Simulation summary

RPBE on r²SCAN geometries gives Rh in solid solution in vanadium nitride (P-6m2) (rich limits set by the pure elements or spontaneous vacancies, ignoring other compounds) (remark: the same calculation in r2SCAN missed its lab check; may not be converged with the cell's size; this route is in doubt) an equilibrium activation energy of diffusion by N vacancies, from its most stable site (V-rich) of 5.23 eV and an equilibrium activation energy of diffusion by N vacancies, from its most stable site (N-rich) of 11.07 eV.